Simulation summary

antiferrodistortive strontium titanate, cobalt incorporated on the titanium sublattice (CoTi), total magnetization (μB): 2 for q = +1, 1 for q = 0 by HISS + one-dimensional multiphonon theory with HSE06 coupling (remark: the same atoms are lower as another defect; the spin is unsure; depends on the cell's size; may include a distortion of the host itself; such values missed their lab check badly, and real capture can be far faster) → direct multiphonon capture cross-section at 300 K (hole capture at charge 0) 3.7e-16 cm²